Formula, System, Theory, Remark, Result
bare β-Ga2O3(010), "ordered monolayer of the alcohol C10H5F17O (R-OH → RO* + H*, R = 1H,1H,2H,2H-perfluorodecyl, H* on a surface anion), 1.46 molecules per nm², 1 per cell", rev-vdW-DF2, includes a rearrangement of the surface, count of tail torsion angles in the gauche state 0 per cell; mean molecule–substrate bond count 1 per molecule; distance from the adsorbed molecule's O to the surface Ga it is bonded to 1.84 angstrom
adsorbate-free Rh(111) surface, "ordered monolayer of the phosphonic acid C18H39O3P (R-PO(OH)2 → RPO3* + H2, R = octadecyl), molecular coverage 4.6 nm⁻², 2 per periodic cell", rev-vdW-DF2, -, count of tail torsion angles in the gauche state 0 per cell; mean molecule–substrate bond count 3 per molecule; average O–Rh bond length (molecule–surface) 2.03 angstrom
uncoated AlN(10-10) substrate, "ordered monolayer of the phosphonic acid C12H27O3P (R-PO(OH)2 → RPO3H* + H*, R = dodecyl, H* on a surface anion), molecular coverage 2.59 nm⁻², 2 per periodic cell", rev-vdW-DF2, "protons moved, so the layer isn't quite the equation's product", count of tail torsion angles in the gauche state 0 per cell; mean molecule–substrate bond count 2 per molecule; average O–Al bond length (molecule–surface) 1.76 angstrom
adsorbate-free Pd(111) surface, "ordered monolayer of the thiol C8H18S (R-SH → RS* + ½ H2, R = octyl), molecular coverage 5.09 nm⁻², 1 per periodic cell", rev-vdW-DF2, r2SCAN+rVV10's magnetism here may be an artefact, count of tail torsion angles in the gauche state 0 per cell; mean molecule–substrate bond count 3 per molecule; average S–Pd bond length (molecule–surface) 2.40 angstrom
uncoated RuO2(110) substrate, "ordered monolayer of the phosphonic acid C4H11O3P (R-PO(OH)2 → RPO3H* + H*, R = butyl, H* on a surface anion), molecular coverage 3.4 nm⁻², 2 per periodic cell", rev-vdW-DF2, "r2SCAN+rVV10's magnetism here may be an artefact; a proton has passed between the heads, so the equation gives their average form; without spin, though the layer may be magnetic", count of tail torsion angles in the gauche state 0 per cell; mean molecule–substrate bond count 1.5 per molecule; average O–Ru bond length (molecule–surface) 2.05 angstrom
adsorbate-free Pt(111) surface, "ordered monolayer of the phosphonic acid C12H27O3P (R-PO(OH)2 → RPO3H* + ½ H2, R = dodecyl), molecular coverage 3.75 nm⁻², 1 per periodic cell", rev-vdW-DF2, -, count of tail torsion angles in the gauche state 0 per cell; mean molecule–substrate bond count 2 per molecule; average O–Pt bond length (molecule–surface) 2.17 angstrom
bare Ir(111), "ordered monolayer of the alkyne C12H5F17 (R-C≡CH → RCC* + ½ H2, R = 1H,1H,2H,2H-perfluorodecyl), 3.14 molecules per nm², 2 per cell", rev-vdW-DF2, -, count of tail torsion angles in the gauche state 0 per cell; mean molecule–substrate bond count 5 per molecule; average C–Ir bond length (molecule–surface) 2.16 angstrom
bare (001)-oriented monoclinic HfO2 surface, "ordered monolayer of the thiol C11H25NS (R-SH → RS* + H*, R = 11-aminoundecyl, H* on a surface anion), molecular coverage 2.53 nm⁻², 2 per periodic cell", rev-vdW-DF2, -, count of tail torsion angles in the gauche state 1 per cell; mean molecule–substrate bond count 2 per molecule; average S–Hf bond length (molecule–surface) 2.71 angstrom
uncoated RuAl(110) substrate, "ordered monolayer of the thiol C11H24S (R-SH → RS* + ½ H2, R = undecyl), molecular coverage 3.19 nm⁻², 2 per periodic cell", rev-vdW-DF2, r2SCAN+rVV10's magnetism here may be an artefact, count of tail torsion angles in the gauche state 0 per cell; mean molecule–substrate bond count 2 per molecule; average S–Ru bond length (molecule–surface) 2.33 angstrom
bare hexagonal La2O3(0001), "ordered monolayer of the carboxylic acid C13H26O2 (R-COOH → RCOO* + H*, R = dodecyl, H* on a surface anion), 4.99 molecules per nm², 2 per cell", rev-vdW-DF2, includes a rearrangement of the surface, count of tail torsion angles in the gauche state 0 per cell; mean molecule–substrate bond count 4 per molecule; average O–La bond length (molecule–surface) 2.73 angstrom
bare Cu(100), "ordered monolayer of the carboxylic acid C12H22O2 (R-COOH → RCOO* + ½ H2, R = undec-10-enyl), 4.51 molecules per nm², 2 per cell", rev-vdW-DF2, -, count of tail torsion angles in the gauche state 0 per cell; mean molecule–substrate bond count 2.5 per molecule; average O–Cu bond length (molecule–surface) 2.03 angstrom
bare rutile GeO2(110), "ordered monolayer of the phosphonic acid C12H27O3P (R-PO(OH)2 → RPO3H* + H*, R = dodecyl, H* on a surface anion), 3.74 molecules per nm², 2 per cell", rev-vdW-DF2, sensitive to the slab's thickness, count of tail torsion angles in the gauche state 0 per cell; mean molecule–substrate bond count 1.5 per molecule; average O–Ge bond length (molecule–surface) 1.98 angstrom
bare Au(111), "ordered monolayer of the phosphonic acid C4H11O3P (R-PO(OH)2 → RPO3* + H2, R = butyl), 3.43 molecules per nm², 1 per cell", rev-vdW-DF2, without the herringbone reconstruction, count of tail torsion angles in the gauche state 0 per cell; mean molecule–substrate bond count 3 per molecule; average O–Au bond length (molecule–surface) 2.15 angstrom
adsorbate-free Ta(110) surface, "ordered monolayer of the phosphonic acid C8H19O3P (R-PO(OH)2 → RPO3* + H2, R = octyl), molecular coverage 4.35 nm⁻², 1 per periodic cell", rev-vdW-DF2, -, count of tail torsion angles in the gauche state 0 per cell; mean molecule–substrate bond count 3 per molecule; average O–Ta bond length (molecule–surface) 2.07 angstrom
bare Ni(111), "ordered monolayer of the phosphonic acid C12H27O3P (R-PO(OH)2 → RPO3H* + ½ H2, R = dodecyl), 3.21 molecules per nm², 1 per cell", rev-vdW-DF2, -, count of tail torsion angles in the gauche state 0 per cell; mean molecule–substrate bond count 2 per molecule; average O–Ni bond length (molecule–surface) 1.96 angstrom
uncoated TiC(100) substrate, "ordered monolayer of the thiol C12H26S (R-SH → RS* + ½ H2, R = dodecyl), molecular coverage 5.36 nm⁻², 1 per periodic cell", rev-vdW-DF2, -, count of tail torsion angles in the gauche state 0 per cell; mean molecule–substrate bond count 3 per molecule; distance from the adsorbed molecule's S to the surface C it is bonded to 1.83 angstrom; average S–Ti bond length (molecule–surface) 2.54 angstrom